Calculated properties

Crystal  Symmetry  Theory  Volume per atom [Å³/atom]
triclinic Na<sub>8</sub>Pd<sub>4</sub>TeS<sub>7</sub>  P1  rev-vdW-DF2  21
Ag2B4O7  I41cd  HSE  11
SnGe2O6  P42/mnm  r²SCAN  10
triclinic CsRb<sub>3</sub>Te<sub>3</sub>S<sub>3</sub>  P1  r2SCAN+rVV10  35
orthorhombic BeGaNS  Pca2<sub>1</sub>  r²SCAN  13
orthorhombic barium strontium lead telluride (BaSr<sub>2</sub>PbTe<sub>4</sub>)  Pmmm  r2SCAN+rVV10  38
K3TeSeSBr  Pm  r²SCAN  34
tetragonal NH<sub>4</sub>MgF<sub>3</sub>  P-4m2  rev-vdW-DF2  8